Calculated properties

Within r²SCAN, Ag₄Ga₃ (No. 148) is found to have a width of hyperbolic range of 0.00 eV and a mean interband ε2 from 800 to 2500 nm of 73.
Ba2Pd6Sb (C2/m) was studied in r²SCAN, where its electrons per atom (filled shells, Sb 5p) equals 3.6 and its band centre from the Fermi level (filled shells, Sb 5p) equals -3.66 eV.
Within r²SCAN, YMg₂Au₄In (No. 166) is found to have an absorption of a small sphere in water (400 to 700 nm) of 15 μm²/μm³ and an absorption of a small sphere in water (700 to 1350 nm) of 3.7 μm²/μm³.
CuSnF₆ (No. 15) was studied in r²SCAN, where its gap slope with pressure equals -4.7 meV/GPa, its theoretical gap slope with log volume equals 0.18 eV, its theoretical least direct gap slope with log volume equals 0.68 eV, its log moment slope with log volume equals 0.00 and its hydrostatic bulk modulus equals 38.3 GPa.